At the transition-state theory on HSE06-D3(BJ)//r2SCAN+rVV10 level, tetrakis(dimethylamido)hafnium adsorbed on a full inhibitor layer of iodoethane (bound by EtI → C2H5* + I*; 1.7 per nm²), less one molecule per cell, on amorphous HfO<sub>2</sub> surface bearing 6.7 OH groups per nm² (at a gas pressure of 10 Pa, in a 1.19 nm² simulation cell) (remark: not checked against measurements; one patch of a glass that a learned potential made; with estimated vibrations) shows a log10 of the equilibrium fractional coverage by the intact molecule, ignoring reactions (250 °C) of -2.7.

According to RPBE//r2SCAN+rVV10, the etch step (*C)SiH3 + H(g) → *C• + SiH4(g) (H• breaking the last Si-C back bond, from the Si side; once the site has reacted with 2 H2) on 4H-SiC(0001), with one H on each top Si atom (0.98 nm² cell) (remark: not checked against measurements; may include the relief of strain in an etched pit; on the hexagonally stacked one of this polytype's two terraces; other bonds change too) has a reaction energy (from the separated reactants to the separated products) of -2.81 eV, a reaction energy (from the separated reactants to the adsorbed products, before desorption) of -2.68 eV and a desorption energy of the gaseous product of -0.13 eV.

According to HSE06 at r2SCAN's lattice, the (C<sub>i</sub> + F<sub>i</sub>) complex in Si-I (charge 0, Cs symmetry, local vibrational mode: the 2nd highest of 3) has a harmonic wavenumber (64-site cell, one k-point) of 854 cm-1.

According to LAK on r2SCAN geometries, an In atom (bonded to 6 O at 2.10 to 2.38 Å) in amorphous form of InGaZnO<sub>4</sub> (undefected host, quenched structure no. 3) (remark: such values missed their lab check, which had only other elements; a learned potential made the glass) has a quadrupole coupling C_Q of ¹¹⁵In of -107 MHz.

According to rev-vdW-DF2//r2SCAN+rVV10, Ge(100)-(2×1) with one OH and one H on each dimer (OH all on the same side of the row) and adsorbed ZrCl<sub>4</sub> (adsorbed as the whole molecule, 0.78 per square nanometre) (remark: not checked against measurements; at best metastable, as a reacted form is lower in r2SCAN+rVV10) has an adsorption energy (negative if bound) of -1.40 eV.

At the harmonic transition-state theory on r2SCAN+rVV10//rev-vdW-DF2 level, the RhCl(PF3)2* + AlH2* → Rh(PF3)2* + AlH2Cl* step on the (110) surface of RhAl with mixed Al/Rh termination (remark: the same calculation in rev-vdW-DF2 missed its lab check on barriers; the barrier may be far too high, as the path may not begin at the reactant's lowest pose; no saddle was found on the path) shows a log10 of the forward rate constant in s⁻¹ (200 °C, per site at unit coverages) of 4.7, a log10 of the forward rate constant in s⁻¹ (300 °C, per site at unit coverages) of 6.3, a log10 of the forward rate constant in s⁻¹ (400 °C, per site at unit coverages) of 7.3 and a log10 of the backward rate constant in s⁻¹ (300 °C, per site at unit coverages) of -7.8.

According to r2SCAN-D4//ωB97X-D3(BJ), the gas-phase dissociative electron attachment e⁻ + Ir(MeCp) → Ir + MeCp⁻ (remark: not checked against measurements; includes a large, rough spin-orbit shift) has a thermochemical threshold energy at 0 K of 1.49 eV.

According to DFT-HSE06, O vacancy with added S near the amorphous HfO<sub>2</sub>/amorphous In<sub>3</sub>GaZn<sub>2</sub>O<sub>8</sub> interface (0.5 Å deep in a-In<sub>3</sub>GaZn<sub>2</sub>O<sub>8</sub>, measured from interface 1) (remark: one site in one model) has a net spin moment (charge state +4) of 0.00 μB, a length of the S atom's shortest bond, to O (charge state +4) of 1.507 Å and an intrinsic atomic orbital (IAO) charge of the S atom (charge state +4) of 0.91 e.

At the harmonic transition-state theory on optB88-vdW//rev-vdW-DF2 level, AlCl2I(a) → AlClI(a) + Cl(a) on IrAl(110)-Al/Ir (remark: the same calculation in rev-vdW-DF2 missed its lab check on barriers; the saddle has no imaginary mode on a rigid slab; the saddle is mainly another motion than the bond's breaking) shows a log10 of the forward rate constant in s⁻¹ (200 °C) of 7.7, a log10 of the forward rate constant in s⁻¹ (300 °C) of 8.5, a log10 of the forward rate constant in s⁻¹ (400 °C) of 9.1, a log10 of the backward rate constant in s⁻¹ (300 °C, per site at unit coverages) of 11.4 and a log10 of the reaction probability per collision from the gas (300 °C) of 0.0.

According to DFT-r2SCAN, a Zn atom (bonded to 4 O at 1.94 to 2.02 Å) (the 3rd highest in coupling of 3 such) in amorphous Ga-Zn oxide (Ga:Zn = 1:2) (defect-free, quenched sample 2) (remark: such values missed their lab check; a learned potential made the glass) has a quadrupole coupling C_Q of ⁶⁷Zn of -18.5 MHz and a field-gradient asymmetry η of 0.42.

According to RPBE on r2SCAN+rVV10 geometries, one Ag atom on free-standing monolayer h-BN with a single B vacancy (remark: the same calculation in r2SCAN+rVV10 missed its lab check) has a binding energy (at its deepest site, against the free atom, positive if bound) of 3.00 eV, an energy relative to the free atom (at the transition state for passing through) of -1.70 eV, an energy relative to an adatom on the pristine sheet (at its deepest site) of -3.22 eV and an energy relative to an adatom on the pristine sheet (at the transition state for passing through) of -1.93 eV.

According to PBEsol (partly with r2SCAN force constants) + T-matrix and Boltzmann transport, the point defect As<sub>Si</sub> in β-Si<sub>3</sub>N<sub>4</sub> in P6<sub>3</sub>/m (charge state +1, free-carrier scattering neglected, defect concentration 1 × 10²⁰ cm⁻³, T = 300 K, RTA) (remark: the same calculation in r2SCAN missed its lab check on dopants that give free carriers; the defect's scattering is probably a little low; this method makes the pure crystal's conductivity far too high) has a phonon frequency (below which 50% of the heat is carried) of 3.6 THz and a phonon mean free path (below which 50% of the heat is carried) of 250 nm.

According to ωB97M-V/SMD//B3LYP-D4, the second intermediate in the aqueous cleavage of the Si-N bond of Si(OH)3-NHSiH3 (a cluster model of silicon nitride) by F⁻ with NH4⁺ (3 further explicit waters, etchant at 1 mol/L, its parts already together, associative path; at this point: adduct) has a Si-N Wiberg bond order (bond to the leaving group) of 0.40, an intrinsic atomic orbital charge on the central Si of 1.90 e, an intrinsic atomic orbital charge on the leaving N of -0.94 e and a Si-F Wiberg bond order (new bond) of 0.52.

According to DFT-r2SCAN, wz-GaN:Be,Si with 16.7% Be and 16.7% Si as percentages of all cation sites (stress-free, Ga<sub>32</sub>Be<sub>8</sub>Si<sub>8</sub>N<sub>48</sub> SQS supercell, one configuration) (remark: the same calculation in r2SCAN+rVV10 missed its lab check) has an optical permittivity perpendicular to c of 5.03 and an optical permittivity along c of 5.20.

According to r2SCAN+rVV10, an O atom (bonded to C, and to Al of the surface) of intact adsorbed EtCOOH on amorphous Al2O3 with 7.2 OH per nm² (coverage 0.90 per nm²) (remark: one small patch, and a learned potential made the glass; the surface is metastable, as it has a lower form) has a bond length O-C of 1.24 Å, a bond length O-Al (to the surface) of 1.90 Å and a height above the adsorbate-free surface's top heavy atom of 0.0 Å.

According to DFT-HSE06, the (Ge<sub>Si</sub> + F<sub>i</sub>) complex in alpha-quartz SiO<sub>2</sub> (charge 0, spin 1/2, about C1 symmetry, nucleus: Si with 4 O at 1.60 to 1.63 Å, 2.93 Å from the atom with the most spin) (remark: HSE06, which gave the structure, may spread the hole too far) has a net spin on the atom (in its Voronoi cell) of -0.001 electrons.